Sn5Ni2Na4O14 (C2, No. 5) by r²SCAN+U → computed direct gap E_g^dir 2.49 eV